First-principles data

- PbIrCl₆ (#2): HSE06 calculated minimum direct band gap 1.07 eV
- NaErMgCl₆ (#163): HSE06 (remark: 4f levels left out) calculated minimum direct band gap 6.70 eV
- MnGeBr₄ (#12): HSE06 calculated minimum direct band gap 3.54 eV
- M′-type neodymium tantalate: HSE06 (remark: 4f levels left out) calculated minimum direct band gap 5.96 eV, calculated E_gap with SO coupling 5.54 eV, calculated minimum vertical band gap in the presence of SOC 5.91 eV